First-principles data

DFT-HSE06 predicts that a (20-1)-oriented surface of monoclinic Hg3 S4 Tl2 in C2/c, no. 15 (top layer Tl, then S, Hg, Tl, HgS2 and S, from the bulk band edges) has an ionization potential of 5.95 eV.
DFT-HSE06 predicts that a (100)-oriented surface of monoclinic F5 O1 Sn2 in C2/m, no. 12 (top layer F, then F and F, from the bulk band edges) has an ionization potential of 9.08 eV.
DFT-r2SCAN predicts that a (01-11)-oriented surface of trigonal Ca1 Cu2 F9 in P321, no. 150 (top layer F, then 3 F, from the bulk band edges) (remark: The work function lies outside the usual range, so it may be wrong; The electron affinity lies outside the usual range, so it may be wrong) has an ionization potential of 9.43 eV.
DFT-HSE06 predicts that a (001)-oriented surface of monoclinic Ca2 La1 O6 Sb1 in P21/c, no. 14 (top layer O, then O and LaSb, from the bulk band edges) has an ionization potential of 6.19 eV.
DFT-HSE06 predicts that a (001)-oriented surface of monoclinic C4H6DyFO6 in C2/m, no. 12 (top layer 2 H, then O and 2 O, from the bulk band edges) (remark: 4f levels left out) has an ionization potential of 7.81 eV.
DFT-r2SCAN predicts that a (11-1)-oriented surface of monoclinic Ba2 Bi1 Nd1 O6 in C2/m, no. 12 (top layer Ba2O, then O, from the bulk band edges) (remark: 4f levels left out) has an ionization potential of 4.33 eV.
DFT-HSE06 gives a (100)-oriented surface of β-tin(II) tetraborate (top layer SnO, then B, from the bulk band edges) an ionization potential of 5.61 eV.
DFT-r2SCAN predicts that a (11-1)-oriented surface of monoclinic ordered BeSnAs1.5P0.5 in C2, no. 5 (top layer As, then Be, from the bulk band edges) has an ionization potential of 5.08 eV.
DFT-r2SCAN predicts that a (10-10)-oriented surface of hexagonal molybdenum dinitride (MoN2) in P-6m2, no. 187 (top layer 2 N, then Mo, from the bulk band edges) has an ionization potential of 5.03 eV.
DFT-HSE06 gives a (110)-oriented surface of tetragonal Al1 Nb1 O6 Ti1 in P42nm, no. 102 (top layer 3 O, then Al2Ti2Nb2O6, from the bulk band edges) an ionization potential of 8.36 eV.
DFT-HSE06 gives a (100)-oriented surface of monoclinic Co1 O8 P2 Sr2 in P21/c, no. 14 (top layer SrO, then O, from the bulk band edges) an ionization potential of 6.13 eV.
DFT-HSE06 gives a (100)-oriented surface of triclinic Cu2 Mg1 O8 P2 in P1, no. 1 (top layer a half-occupied layer of Cu, then O, O and Mg, from the bulk band edges) an ionization potential of 8.23 eV.
DFT-r2SCAN predicts that a (01-12)-oriented surface of rhombohedral F6 Pd1 Zn1 in R-3, no. 148 (top layer F, then 2 F, from the bulk band edges) has an ionization potential of 9.69 eV.
DFT-HSE06 predicts that a (010)-oriented surface of orthorhombic Mg2 N3 Ta1 in Cmc21, no. 36 (top layer Mg2 N3 Ta1, then Mg2 N3 Ta1, from the bulk band edges) has an ionization potential of 5.00 eV.
DFT-HSE06 gives the (010) surface of Y3BiO7 in P-1 (ending in 3 O over Y, from the bulk band edges) an ionization potential of 7.05 eV.
DFT-r2SCAN predicts that a (10-14)-oriented surface of rhombohedral Dy1 O1 P1 Zn1 in R-3m, no. 166 (top layer ZnO, then P, from the bulk band edges) (remark: 4f levels left out) has an ionization potential of 4.28 eV.
DFT-HSE06 predicts that a (110)-oriented surface of orthorhombic barium nickel tetrafluoride (BaNiF4) in Cmc21, no. 36 (top layer F, then Ba, from the bulk band edges) has an ionization potential of 6.66 eV.
DFT-HSE06 gives the (001) surface of Al2AsP in I-42d (ending in half a plane of Al over AsP, from the bulk band edges) an ionization potential of 5.85 eV.
DFT-r2SCAN predicts that a (10-11)-oriented surface of hexagonal Ga1 N5 Sr6 in P63/mcm, no. 193 (top layer GaN, then Sr, from the bulk band edges) has an ionization potential of 2.72 eV.
DFT-HSE06 predicts that the (101) surface of BaMg2OsH8 in P42/mmc (ending in half a plane of H over H, from the bulk band edges) has an ionization potential of 5.79 eV.
DFT-HSE06 gives the (210) surface of Ga3AlSb4 in P-43m (ending in half a plane of Ga over half a plane of Sb, Ga (out of GaAl) and 2 Sb, from the bulk band edges) an ionization potential of 4.59 eV.
DFT-r2SCAN gives a (10-14)-oriented surface of rhombohedral Ba3 Ir1 Mn2 O9 in R-3m, no. 166 (top layer Mn2O2, then 2 O, from the bulk band edges) an ionization potential of 4.46 eV.
DFT-r2SCAN predicts that a (011)-oriented surface of orthorhombic Nd2 S5 U1 in Pnma, no. 62 (top layer Nd, then S, from the bulk band edges) (remark: 4f levels left out) has an ionization potential of 3.77 eV.
DFT-r2SCAN predicts that a (110)-oriented surface of tetragonal As4 Be1 Sn2 Zn1 in I-42m, no. 121 (top layer a half-occupied layer of As, then 2 Sn, from the bulk band edges) has an ionization potential of 4.80 eV.